First-principles data

[DFT (PBEsol)] Sc3CuRh2Ga3 (P-62m): energy of formation = -0.76 eV/atom
[DFT (r2SCAN)] HfAg2 (P4/nmm): energy of formation = -0.05 eV/atom
[SevenNet-0 (machine-learned potential)] TiMo7 (P4/mmm): energy of formation = -0.11 eV/atom
[DFT (PBEsol)] NaAl2S3I (Cm): energy of formation = -1.10 eV/atom